{"compound": "ligand loss from adsorbed Al(CH₃CH(CH₂)CH₃) yielding one Al adatom and adsorbed CH₃CH(CH₂)CH₃ on Al-terminated Al₃Ta(110)", "method": "harmonic transition-state theory on RPBE//rev-vdW-DF2", "log10 of the forward rate constant in s⁻¹ (200 °C)": 6.5, "log10 of the forward rate constant in s⁻¹ (300 °C)": 7.6, "log10 of the forward rate constant in s⁻¹ (400 °C)": 8.4, "log10 of the backward rate constant in s⁻¹ (300 °C, per site at unit coverages)": 6.9}
{"compound": "amorphous InGaZnO4 of low density (4.75 g/cm³)", "system": "O atom (bonded to 1 In and 2 Ga at 1.86 to 2.15 Å), defect-free, quenched sample 1", "method": "LAK on r²SCAN geometries", "remark": "such values missed their lab check; a learned potential made the glass", "quadrupole coupling C_Q of ¹⁷O [MHz]": 4.06}